Within r2SCAN+rVV10, NaAs4O6Br [Pnma] is found to have an electron effective mass along b of 0.53 m_e, a me*[100] of 1.9 m_e and an electron effective mass along the c axis of 2.0 m_e.
C12H20Cl2ORuS [P-1] was studied in r2SCAN+rVV10, where its me* at 19° from a equals 2.7 m_e, its electron m* at 12° relative to [01−1] equals 10 m_e and its electron m* at 10° relative to [111] equals 41 m_e.
Within r2SCAN+U, Cs2Mn(CO3)2 [R-3m] is found to have an effective mass of electrons in the (001) plane of 0.92 m_e and an electron effective mass along the c axis of 4.5 m_e.
Within r2SCAN+U, Ag5Co2F12 (silver cobalt fluoride) [C2/m] is found to have an electron effective mass along b of 33 m_e.
NaAg2AcF8 (sodium silver actinium fluoride) [I422] was studied in DFT-r2SCAN, where its effective mass of electrons in the (001) plane equals 39 m_e.
CsNpTeSe [R3m] was studied in r2SCAN+rVV10, where its effective mass of electrons in the (001) plane equals 0.45 m_e and its electron effective mass along the c axis equals 1.4 m_e.
C6H11N7O4 [P-1] was studied in r2SCAN+rVV10, where its electron effective mass me* (7° off the b-axis) equals 2.5 m_e and its CB effective mass me* at 8° from the a* direction equals 3.5 m_e.
C7H13O8N [P1] was studied in r2SCAN+rVV10, where its electron effective mass me* (14° off the b-axis) equals 2.5 m_e and its CB effective mass me* at 16° from the a* direction equals 7.6 m_e.
Within DFT-r2SCAN, CuScS2 (copper scandium sulfide) [R3m] is found to have an effective mass of electrons in the (001) plane of 0.65 m_e and an electron effective mass along the c axis of 1.7 m_e.
Within r2SCAN+rVV10, CsTlInCl3 [C2/m] is found to have an electron m* at 21° relative to [10−1] of 1.2 m_e, an electron effective mass along b of 1.3 m_e and an electron m* at 14° relative to [101] of 2.1 m_e.
Within DFT-r2SCAN, YSiF7 [P21/c] is found to have an electron effective mass me* at 15° from c of 21 m_e, a CB effective mass me* at 15° from the a* direction of 30 m_e and an electron effective mass along b of 32 m_e.
ZnNi4O8 (zinc nickel oxide) [R-3m] was studied in r2SCAN+U, where its effective mass of electrons in the (001) plane equals 1.1 m_e and its electron effective mass along the c axis equals 1.7 m_e.